Calculated properties

Formula  Space group  System  Theory  Remark  Result  measured
triclinic Ag4CoNi5Rh2  P1  -  PET-OMat-S (machine-learned potential)  -  average volume per atom 13.7 Å^3/atom  -
cadmium(II) bromide  -  Zn replacing Cd in a sheet, 1 in 12  PBEsol+D3(BJ)  -  substitutional energy 0.10 eV  -
orthorhombic MoV5  Cmmm  -  HSE06  -  DOS within ~0.4 eV of EF 0.986 states/eV per atom  -
tetragonal InPd2Zn  P4/mmm  neutral vacant Zn site, 32-atom cell, from the pure elements  r2SCAN  -  E_f 1.57 eV  -
monoclinic Mg7O8Zn  Cm  neutral vacant O site (site 7 of 8), 32-atom cell, from the pure elements  HSE06  -  E_f 6.33 eV  -
tetragonal zirconium orthosilicate  I41/amd  Cr replacing Zr, 1 in 6  HSE06  doubtful  computed widest gap in the density of states around EF 1.541 eV  undoped ZrSiO4 (body-centred tetragonal, I41/amd): band gap 6.5 eV (approximate experimental value)
trigonal Br6Mg2Mn  P-31m  -  LDA  -  largest atomic spin magnetic moment 4.258 μ_B  -
tetragonal CoPdSi  P4/nmm  Al replacing Si, 1 in 8  r2SCAN  -  unit cell dimension a 3.514 angstrom; cell length c 6.159 angstrom; average distance from the impurity site to the 9 nearest atoms 2.491 angstrom; change in average atomic volume 1.154 %  -